DFT results

crystal  functional  remark  result
amorphous MgO-doped SiO2 (24 mol% MgO)  r²SCAN with HSE06's shift  a learned potential made the glass  calculated Tauc gap 6.507 eV; refractive index at 633 nm 1.508
a-SiO2-Al2O3-P2O5 (18.5 mol% Al2O3 and 13.9 mol% P2O5, balance SiO2)  r²SCAN+rVV10  a learned potential made the glass  density 2.336 g/cm³; Young's modulus 61.636 GPa; mean coordination of the cations 4.015; mean bond length 1.639 Å; formation energy -2.871 eV/atom